Calculated properties

## amorphous InGaZnO4 with a low mass density of 4.75 g cm⁻³, O vacancy holding one H (charge 0; as H on metal; the missing O was bonded to 2 In and 1 Zn; nearest metals In at 1.6 Å, Zn at 2.4 Å, In at 2.4 Å, Ga at 3.0 Å and In at 3.7 Å)
DFT-r2SCAN results
remark: not checked against measurements; a learned potential made the glass; it may ionize in a larger cell; this form is never the stable one in HSE06
square root of the second central moment of the full EPR spectrum due to In, Ga and H hyperfine interactions: 297.5 mT
standard deviation σ of the entire In, Ga and H hyperfine pattern in ESR after removing the nucleus with the largest contribution: 77.2 mT
spin participation number divided by the number of atoms in the cell (N ≈ 170): 0.056